First-principles data

According to r²SCAN, Cu12Al4Ge3SiS20 (P1) has a mass density of 4.02 g/cm^3, an energy relative to competing phases of 25 meV/atom and an E_coh of 4.04 eV/atom.
According to PBEsol, YSc2Zr (R-3m) has a mass density of 4.54 g/cm^3, an energy relative to competing phases of 73 meV/atom and a DOS at the Fermi level of 1.71 per eV per atom.
According to r²SCAN, orthorhombic Ir4Ga8Si (Cmce) has a mass density of 11.13 g/cm^3, an energy relative to competing phases of -16 meV/atom and an E_coh of 4.81 eV/atom.
According to r²SCAN+U, monoclinic ferric oxide (C2/m) has a mass density of 4.46 g/cm^3. In experiments on Fe2O3 (hematite, R-3c), the density is 5.2 g/cm³ (298 K).
At the r²SCAN+rVV10 level, monoclinic Be5Te4S (Cc) shows a mass density of 4.74 g/cm^3, an energy relative to competing phases of 49 meV/atom and an E_coh of 3.82 eV/atom.
According to r²SCAN, Zn4Ta2O9 (P-3c1) has a mass density of 7.77 g/cm^3, an energy relative to competing phases of 31 meV/atom and an E_coh of 5.46 eV/atom.
According to r²SCAN+D4, GeAsSe (Pnna) has a mass density of 4.83 g/cm^3 and an energy relative to competing phases of -23 meV/atom. As measured, it has a density of 5.03 g/cm³ (X-ray density, X-ray diffraction).
According to r²SCAN, hexagonal Mg2Cu3Zn (P6_3/mmc) has a mass density of 5.86 g/cm^3, an energy relative to competing phases of -3 meV/atom, an E_coh of 2.94 eV/atom and a DOS at the Fermi level of 0.34 per eV per atom.
At the r²SCAN+rVV10 level, InGe2As (Pmm2) shows a mass density of 5.49 g/cm^3, an energy relative to competing phases of 53 meV/atom and an E_coh of 3.58 eV/atom.
At the r²SCAN level, hexagonal Be3N (P6_322) shows a mass density of 2.21 g/cm^3, an energy relative to competing phases of 689 meV/atom, an E_coh of 4.12 eV/atom and a DOS at the Fermi level of 0.26 per eV per atom.
According to r²SCAN, orthorhombic LaTa3O9 (Pnma) has a mass density of 8.65 g/cm^3, an energy relative to competing phases of -3 meV/atom and an E_coh of 7.42 eV/atom.
According to r²SCAN+rVV10, rhombohedral nitrogen trifluoride (R3m) has a mass density of 2.18 g/cm^3, an energy relative to competing phases of 7 meV/atom and an E_coh of 2.43 eV/atom.
According to r²SCAN+rVV10, orthorhombic Cu2HgSiTe4 (Pmn2_1) has a mass density of 6.53 g/cm^3, an energy relative to competing phases of 4 meV/atom and an E_coh of 3.10 eV/atom. Experimentally, Cu2HgSiTe4 (stannite, I-42m) has a density of 6.551 g/cm³ (300 K, X-ray).
At the r²SCAN+rVV10 level, orthorhombic Cs2SrCdBiAs (Pmc2_1) shows a mass density of 5.84 g/cm^3, an energy relative to competing phases of 55 meV/atom and an E_coh of 2.46 eV/atom.
At the r²SCAN+rVV10 level, cubic YIr3B (Pm-3m) shows a mass density of 15.30 g/cm^3, an energy relative to competing phases of 43 meV/atom, an E_coh of 7.36 eV/atom and a DOS at the Fermi level of 0.46 per eV per atom.
At the r²SCAN level, 3R-silver indium oxide shows a mass density of 7.17 g/cm^3, an energy relative to competing phases of -31 meV/atom and an E_coh of 3.98 eV/atom.
According to r²SCAN+rVV10, Cs2W3Mo3Se6 (P-6) has a mass density of 7.36 g/cm^3, an energy relative to competing phases of 2 meV/atom and an E_coh of 5.11 eV/atom.
According to r²SCAN+rVV10, orthorhombic KAgSe (Cmcm) has a mass density of 4.43 g/cm^3, an energy relative to competing phases of 38 meV/atom and an E_coh of 3.02 eV/atom. In experiments on KAgSe (PbFCl type, P4/nmm), the density is 4.84 g/cm³ (X-ray density, X-ray diffraction).
According to r²SCAN, monoclinic La4Y2O9 (C2/m) has a mass density of 6.10 g/cm^3 and an E_coh of 7.03 eV/atom.
According to r²SCAN+rVV10, trigonal Ho3AsSeS (P3m1) has a mass density of 8.44 g/cm^3, an energy relative to competing phases of 16 meV/atom and a DOS at the Fermi level of 0.31 per eV per atom.
At the r²SCAN+rVV10 level, tetragonal KMn2Bi2 (I4/mmm) shows a mass density of 6.59 g/cm^3, an energy relative to competing phases of 25 meV/atom, an E_coh of 2.81 eV/atom and a DOS at the Fermi level of 0.29 per eV per atom.
According to r²SCAN, monoclinic potassium pentaselenide (C2/m) has a mass density of 3.94 g/cm^3, an energy relative to competing phases of 27 meV/atom and an E_coh of 2.71 eV/atom.
At the r²SCAN level, Ca3MoN3 (P63/m) shows a mass density of 3.48 g/cm^3, an energy relative to competing phases of 66 meV/atom, an E_coh of 4.75 eV/atom and a DOS at the Fermi level of 0.30 per eV per atom.
According to r²SCAN, NaCaSi4 (R-3m) has a mass density of 2.15 g/cm^3, an energy relative to competing phases of 58 meV/atom, an E_coh of 3.82 eV/atom and a DOS at the Fermi level of 0.25 per eV per atom.